{"formula": "Al₃NP₂", "sg": "P3m1, No. 156", "xc": "GGA-PBEsol", "frequency of the lowest Γ-point optical mode (negative values denote imaginary frequencies) [1/cm]": 86.77}